Computed values

## Pt adatom on Al-terminated fluorite PtAl2(111), ideal cut, lowest-energy termination
DFT-PBEsol results
remark: the same calculation in r2SCAN missed its lab check on pure metals' adatoms; a lower form of the defect may exist
migration activation energy: 1.79 eV
sum of formation and migration energies for diffusion, stoichiometric composition at 300 °C: 3.04 eV